First-principles data

Formula; Symmetry; System; Functional; Remark; Result
Ga2Al3BAs6; Pm; Pb substituting for Ga (site 2 of 2), 1 in 4; DFT (PBEsol); doubtful; energy of substitution 1.70 eV
γ-CuMoO₄; -; N at the O position (NO) (site 6 of 12), 1/24 substitution; SOGGA; doubtful: it includes the strain energy of another functional's geometry; energy of substitution 3.93 eV
Ba₂O₆SeZn; Fm3̄m, no. 225; -; MACE-MPA-0 (machine-learned potential); -; V/N 13.3 Å³ per atom
PdSe₂Zr₆; -; film, in (101̄0) orientation,, ~13 Å thick, indexed on the ordered crystal's axes; DFT (PBEsol); -; theoretical band-gap energy 0.00 eV